Calculated properties

- CH2CCC* → CHCCC* + H* on the Sc/Si-terminated ScSi(010) surface (lattice constants c < a < b): RPBE//rev-vdW-DF2 activation energy from the adsorbed reactant 1.16 eV
- reaction Ru(Me-amd)2(CO)2* → Ru(Me-amd)(CO)2* + Me-amd* on Ru(0001) precovered with 7.5 O per nm², 1.59 nm² cell, Me-amd: N,N'-dimethylacetamidinate: RPBE//rev-vdW-DF2 (remark: the barrier may be far too high, as the path may not begin at the reactant's lowest pose; the reactant is unbound in this method, so this means little) activation energy from the adsorbed reactant 1.05 eV
- the reaction Al(CH3)2Cl* → Al(CH3)Cl* + CH3* on Al/Rh-terminated RhAl(110) precovered with 15.8 Al per nm², 1.01 nm² cell: optB88-vdW//rev-vdW-DF2 (remark: the same calculation in rev-vdW-DF2 missed its lab check on clean surfaces' barriers; the surface itself rearranges) activation energy from the adsorbed reactant 0.02 eV, energy of the activated complex relative to the reactant in the gas phase -1.39 eV, ETS(covered) − ETS(clean), both relative to the gas phase 0.17 eV
- the reaction Al(acac)I2* → Al(acac)I* + I* on Al/Cu-terminated η2-CuAl(001) (axes b < c < a), acac: acetylacetonate: rev-vdW-DF2 (remark: this method missed its lab check) activation energy from the adsorbed reactant 0.06 eV, energy of the activated complex relative to the reactant in the gas phase -2.31 eV
- reaction Al(hfac)Cl* → AlCl* + hfac* on Al/Cu-terminated θ-CuAl2(101), hfac: hexafluoroacetylacetonate: r2SCAN+rVV10//rev-vdW-DF2 (remark: the same calculation in rev-vdW-DF2 missed its lab check; the saddle has no imaginary mode on a rigid slab) activation energy from the adsorbed reactant 1.55 eV
- CCHCO* dissociation into CHC* and CO* on Ir(100): r2SCAN+rVV10//rev-vdW-DF2 (remark: the same calculation in rev-vdW-DF2 missed its lab check) activation energy from the adsorbed reactant 0.19 eV
- reaction Si2Cl6* → 2 SiCl3* on Ni-terminated δ-Ni2Si(100) (axes b < a < c) precovered with 13.4 Si per nm², surface cell area 1.05 nm²: RPBE//rev-vdW-DF2 (remark: a lower path, on which other bonds change too, may exist; only an estimate, as no saddle converged; the reactant is unbound in this method, so this means little) activation energy from the adsorbed reactant 1.48 eV
- the reaction HCOOH* → HCOO* + H* on Mo(110) precovered with 2.3 acac per nm², 1.75 nm² cell, acac: acetylacetonate: RPBE//rev-vdW-DF2 (remark: the layer has a lower arrangement that the search missed; the reactant is unbound in this method, so this means little) activation energy from the adsorbed reactant 0.47 eV
- transfer of one hydrogen atom from AlH(CH3)2* to the surface, leaving Al(CH3)2*, on I-modified Al3Sc(111) (Al/Sc-terminated, 5.2 preadsorbed I/nm²), surface cell area 1.16 nm²: optB88-vdW//rev-vdW-DF2 (remark: the same calculation in rev-vdW-DF2 missed its lab check on clean surfaces' barriers; an adsorbed state may be short-lived) activation energy from the adsorbed reactant 0.10 eV
- CH2CHCC* dissociation to CHCHCC* + H* at the (100) surface of rhodium: r2SCAN+rVV10//rev-vdW-DF2 (remark: the same calculation in rev-vdW-DF2 missed its lab check) activation energy from the adsorbed reactant 0.38 eV
- the reaction Co(Me-amd)2* → Co(CH3NC(CH2)NCH3)(Me-amd)* + H* on Si-terminated CoSi2(111) precovered with 8.1 Cl per nm², 1.49 nm² cell, Me-amd: N,N'-dimethylacetamidinate: rev-vdW-DF2 (remark: this method missed its lab check on clean surfaces' barriers; the surface itself rearranges; includes a transfer of charge that depends on the cell, and is probably overstated) activation energy from the adsorbed reactant 2.52 eV
- reaction NiCp(NO)* → Ni(cyclo[CCHCHCHCH])(NO)* + H* on Ni/Si-terminated NiSi(111) precovered with 1.9 (Cp) per nm², surface cell area 1.54 nm²: r2SCAN+rVV10//rev-vdW-DF2 (remark: the same calculation in rev-vdW-DF2 missed its lab check on clean surfaces' barriers) activation energy from the adsorbed reactant 1.47 eV, energy of the activated complex relative to the reactant in the gas phase -1.53 eV
- splitting of surface-bound MoF5 into adsorbed MoF4 and one fluorine adatom on the silicon-terminated (110) face of Mo3Si precovered with 17.7 molybdenum atoms per square nanometer, surface cell area 1.35 nm²: r2SCAN+rVV10//rev-vdW-DF2 (remark: the same calculation in rev-vdW-DF2 missed its lab check on clean surfaces' barriers; may include the slab's own magnetism; an adsorbed state may be short-lived; it may split as it lands; further bonds break past the saddle) activation energy from the adsorbed reactant 0.18 eV
- reaction Ni(CH2CHCH2)(Cp)* → Ni(CH2CHCH)(Cp)* + H* on Si-terminated NiSi2(111) precovered with 5.2 CH3 per nm², surface cell area 1.15 nm²: optB88-vdW//rev-vdW-DF2 (remark: the same calculation in rev-vdW-DF2 missed its lab check on clean surfaces' barriers) activation energy from the adsorbed reactant 1.25 eV, energy of the activated complex relative to the reactant in the gas phase 0.35 eV
- the reaction SiHCl3* → SiHCl2* + Cl* on Si-terminated IrSi(011) (axes b < a < c) precovered with 7.6 Si per nm², 1.57 nm² cell: optB88-vdW//rev-vdW-DF2 (remark: the same calculation in rev-vdW-DF2 missed its lab check on clean surfaces' barriers; the saddle is mainly another motion than the bond's breaking) activation energy from the adsorbed reactant 0.40 eV, energy of the activated complex relative to the reactant in the gas phase -0.15 eV
- transfer of one iodine atom from SiH2I2* to the surface, leaving SiH2I*, on CoSi(100) (Co/Si-terminated, 3.4 preadsorbed CO/nm²), surface cell area 1.17 nm²: optB88-vdW//rev-vdW-DF2 (remark: the same calculation in rev-vdW-DF2 missed its lab check on clean surfaces' barriers; an adsorbed state may be short-lived) activation energy from the adsorbed reactant 0.42 eV